DFT results

Q: What does PBEsol give for Ta2O5 in Cmmm (+0.5% biaxial strain in the (001) plane)?
A: The lowest optical phonon at the zone centre (negative if imaginary) is 27.33 cm⁻¹, the mean electronic relative permittivity is 5.516 and the long-wavelength refractive index (mean over directions) is 2.349.
Measurements on unstrained Ta2O5 (phase not stated) find an electronic permittivity of 4.84 (refractive index squared) and a refractive index of 2.28 (at 400 nm).

Q: What does PBEsol give for MgScAlO4 in R3m (at 8 GPa)?
A: The lowest optical phonon at the zone centre (negative if imaginary) is 141.6 cm⁻¹.

Q: What does GFN1-xTB (tight binding) give for In2PAs in P-4m2?
A: The lowest optical phonon at the zone centre (negative if imaginary) is 33.30 cm⁻¹.

Task: estimate the MACE-MPA-0 (machine-learned potential) result for Ba2CoMoO6 in P4/mmm.
Answer: lowest optical phonon at the zone centre (negative if imaginary) -166.0 cm⁻¹

Task: estimate the WC result for tetragonal ZrOS in P4/nmm.
Answer: lowest optical phonon at the zone centre (negative if imaginary) 167.9 cm⁻¹

Q: What does MACE-MPA-0 (machine-learned potential) give for CaCu₂GeSe₄ in I4̄?
A: The lowest optical phonon at the zone centre (negative if imaginary) is 45.78 cm⁻¹.

Q: What does PET-MAD-S 1.6 (machine-learned potential) give for ordered Sc₀.₈In₀.₂N in C2/m?
A: The lowest optical phonon at the zone centre (negative if imaginary) is 141.0 cm⁻¹.

Task: estimate the PBEsol result for MgCdZnO₃ in Cm (+1.5% shear strain between [010] and [001]).
Answer: lowest optical phonon at the zone centre (negative if imaginary) 86.19 cm⁻¹